At the MACE-MPA-0 (machine-learned potential) level, CrNi4 in I4/m shows a lowest zone-center optical phonon frequency (negative if imaginary) of 168.8 cm-1. At the DFT-PBEsol level, At3CaNa in P63/mmc, hexagonal (at 3 GPa) shows a lowest zone-center optical phonon frequency (negative if imaginary) of -67.87 cm-1, an average ε∞ of 4.987, a long-wavelength index of refraction (isotropic average) of 2.233 and a signed birefringence (nε − nω) of -0.098. At the DFT (LDA) level, Li2InCl3 in P-4m2 (at 4 GPa) shows a lowest zone-center optical phonon frequency (negative if imaginary) of 45.01 cm-1, an average ε∞ of 4.204, a long-wavelength index of refraction (isotropic average) of 2.050 and a signed birefringence (nε − nω) of -0.195. At the MACE-MPA-0 (machine-learned potential) level, AgSnTi in P63/mmc, hexagonal shows a lowest zone-center optical phonon frequency (negative if imaginary) of 14.59 cm-1. According to DFT (LDA), H2HfSe in R3m, rhombohedral has a lowest zone-center optical phonon frequency (negative if imaginary) of 173.9 cm-1. At the MACE-MPA-0 (machine-learned potential) level, O7Sn2Ti2 in C2/m, monoclinic shows a lowest zone-center optical phonon frequency (negative if imaginary) of 94.99 cm-1. At the DFT-PBEsol level, Be4Se2Te3Zn in I-4m2, tetragonal shows a lowest zone-center optical phonon frequency (negative if imaginary) of 53.33 cm-1. At the DFT-r2SCAN level, C54-titanium disilicide (-1.2% strain applied along the [100] axis) shows a lowest zone-center optical phonon frequency (negative if imaginary) of 197.6 cm-1. At the DFT-r2SCAN level, Al2InN3 in P3m1, trigonal shows a lowest zone-center optical phonon frequency (negative if imaginary) of 62.57 cm-1. According to DFT-r2SCAN, Pt3Al in Pm-3m (-2.25% uniaxial strain along [111]) has a lowest zone-center optical phonon frequency (negative if imaginary) of 94.23 cm-1. At the HSE06+D3 level, C3IN in P21/m, monoclinic shows a lowest zone-center optical phonon frequency (negative if imaginary) of 21.91 cm-1. At the SOGGA level, Sb3AlNAs3 in Cm (+3% biaxial strain in the (001) plane) shows a lowest zone-center optical phonon frequency (negative if imaginary) of 26.87 cm-1. At the MACE-MPA-0 (machine-learned potential) level, Al2Se3TeTl2 in P3m1, trigonal shows a lowest zone-center optical phonon frequency (negative if imaginary) of 25.27 cm-1. At the PET-MAD-S 1.6 (machine-learned potential) level, hexagonal chromium disilicide (ε_biax = -3% in the (0001) plane) shows a lowest zone-center optical phonon frequency (negative if imaginary) of 217.2 cm-1. At the SevenNet-l3i5 (machine-learned potential) level, AlNi2Y2 in Immm, orthorhombic shows a lowest zone-center optical phonon frequency (negative if imaginary) of 106.8 cm-1. At the DFT-HSE06 level, GaRuSr2 in R3m, rhombohedral (ε_biax = -0.75% in the (0001) plane) shows a lowest zone-center optical phonon frequency (negative if imaginary) of 70.87 cm-1. According to PET-MAD-S 1.6 (machine-learned potential), Ca3Cu2Sr in P4mm, tetragonal has a lowest zone-center optical phonon frequency (negative if imaginary) of 39.01 cm-1. According to PBEsol+D3(BJ), CuSnBi in F-43m (at 3 GPa) has a lowest zone-center optical phonon frequency (negative if imaginary) of 108.7 cm-1. At the MACE-MPA-0 (machine-learned potential) level, AsCu2 in Fm-3m, cubic shows a lowest zone-center optical phonon frequency (negative if imaginary) of 110.7 cm-1. At the PET-OMAD-S (machine-learned potential) level, Al2As4Ba2Sr in C2/m, monoclinic shows a lowest zone-center optical phonon frequency (negative if imaginary) of 56.59 cm-1, a κl,avg (300 K) of 1.995 W/mK and an isotopically pure lattice thermal conductivity κ_pure at 300 K, averaged over x, y and z of 2.000 W/mK. According to DFT-HSE06, CSiTi2 in P4/mmm, tetragonal (+1% strain applied along the [100] axis) has a lowest zone-center optical phonon frequency (negative if imaginary) of -92.18 cm-1. According to PET-OMAD-S (machine-learned potential), Au2InSbSn2 in P-4m2, tetragonal has a lowest zone-center optical phonon frequency (negative if imaginary) of 35.21 cm-1. At the PET-OMat-S+D3(BJ) (machine-learned potential) level, N2O3Sc4 in C2/m, monoclinic shows a lowest zone-center optical phonon frequency (negative if imaginary) of 147.1 cm-1, a κl,avg (300 K) of 9.462 W/mK and an isotopically pure lattice thermal conductivity κ_pure at 300 K, averaged over x, y and z of 9.466 W/mK. At the MACE-MPA-0 (machine-learned potential) level, titanium orthosilicate in P63mc, hexagonal shows a lowest zone-center optical phonon frequency (negative if imaginary) of -65.35 cm-1.